Calculated properties

Calculations on SbSe₂ (P3̄m1) with rev-vdW-DF2 yield a V/N of 26 Å³ per atom.
With hybrid DFT (HSE06), we obtain for Sr₂Pt₂InSn₃ (Cm) a theoretical E_gap of 0.0 eV.